fcc copper (-1% uniaxial strain parallel to [001]) was studied in r2SCAN, where its ρ(300 K) equals 1.7 μΩ·cm. As measured, unstrained Cu (fcc, Fm-3m) has a resistivity of 1.7 μΩ cm (298 K).

Within GW (G₀W₀@PBEsol), In$_3$GaAl$_2$As$_6$ [P$\bar{4}$m2] is found to have a computed smallest direct gap of 1.028 eV.

wurtzite aluminium nitride [P6$_3$mc] was studied in B3LYP, where its computed smallest direct gap equals 6.221 eV. When it is measured, the band gap is 6.0 eV (direct).

Within r²SCAN+D4, In$_4$Al$_2$NSb$_2$As$_3$ [Pm] (remark: doubtful: it includes the strain energy of another functional's geometry) is found to have an E$_{mix}$ (ref. In$_4$Al$_2$NSb$_5$ and In$_4$Al$_2$NAs$_5$, both Pm) of 21.32 meV per atom.

Within r2SCAN, PbMg$_4$Se$_5$ [Imm2] is found to have a lowest q = 0 optical phonon frequency ν$_{opt}$ (minus sign if imaginary) of 28.59 1/cm, an average ε$_∞$ of 4.985 and a directionally averaged long-wavelength refractive index of 2.233.

BeZn$_3$S$_4$ [Amm2] was studied in r²SCAN+D3(BJ), where its effective mass of electrons equals 0.24 mₑ.

Pt2Mo-type MoNi$_2$ [Immm] was studied in HSE06, where its E$_{form}$ equals 0.06 eV/atom.

Within AM05, inverse Heusler Fe$_2$CoGe is found to have a computed electronic band gap of 0.00 eV.

AgRhS$_2$ [R$\bar{3}$m] was studied in PBEsol, where its bulk modulus B$_0$ equals 104 GPa.

Within rVV10, MoTlOCl$_4$ [C2] (under biaxial strain of -0.75% in the (100) plane) (remark: without LO-TO splitting) is found to have a highest Γ-point phonon frequency of 825 1/cm.

ordered AlSnSe$_{1.5}$S$_{0.5}$ [Fmm2] (-4.5% [010] uniaxial strain, lateral dimensions fixed) was studied in r2SCAN, where its lowest q = 0 optical phonon frequency ν$_{opt}$ (minus sign if imaginary) equals 55.20 1/cm.

Within PBEsol+D3, ordered RbCd$_{0.5}$Zn$_{0.5}$F$_3$ [Fm$\bar{3}$m] is found to have an E$_{form}$ of -2.54 eV/atom.

triclinic magnesium pyrovanadate was studied in PBEsol, where its lowest q = 0 optical phonon frequency ν$_{opt}$ (minus sign if imaginary) equals 66.68 1/cm, its average ε$_∞$ equals 4.048 and its directionally averaged long-wavelength refractive index equals 2.012.

YAlN$_2$ [P2/m] was studied in evGW@r²SCAN, where its computed smallest direct gap equals 1.723 eV.

Within r2SCAN, HfTi2GeO8 [Cmm2] is found to have an E$_{form}$ of -3.01 eV/atom.

Mg$_5$ZnS$_2$Te$_4$ [P3m1] (under biaxial strain of +1.2% in the (0001) plane) was studied in HSE06, where its cell volume per atom equals 29.5 Å^3/atom.

ZnGeTeO$_6$ [P312] was studied in AK13, where its effective mass of electrons equals 0.35 mₑ.

K$_6$AgAuO$_2$ [P$\bar{6}$m2] was studied in PBEsol (remark: without LO-TO splitting), where its highest Γ-point phonon frequency equals 383 1/cm.

Within ωB97X, rubidium cadmium trichloride [P6$_3$/mmc] (under biaxial strain of -1.5% in the (10$\bar{1}$0) plane) is found to have a computed electronic band gap of 9.70 eV.

Within PBEsol, CaCo$_2$SiGe [I4mm] is found to have a D(E) averaged from about 0.2 eV below to about 0.2 eV above E$_F$ of 0.431 states/eV per atom, a Hill-averaged shear modulus G$_H$ of 77.16 GPa, a VRH Young's modulus of 189.5 GPa, an elastic modulus C$_{11}$ of 219.1 GPa, an elastic modulus C$_{12}$ of 78.28 GPa and an elastic modulus C$_{13}$ of 70.92 GPa.

NbTiCN [R3m] was studied in PBEsol, where its D(E) averaged from about 0.2 eV below to about 0.2 eV above E$_F$ equals 0.338 states/eV per atom and its mean Fermi velocity ⟨v$_F$⟩ equals 6.464 10⁵ m/s.

Ti$_2$PtNiCu$_2$Al$_2$ [P$\bar{4}$m2] was studied in PBEsol, where its computed electronic band gap equals 0.00 eV.

zinc indium selenide [R3m] was studied in TASK, where its direction-averaged hole mass m$_h$ (harmonic mean) equals 0.344 mₑ.

Within HSE06, ScSbO$_4$ [Cmmm] (under biaxial strain of -1% in the (010) plane) is found to have a computed electronic band gap of 3.61 eV.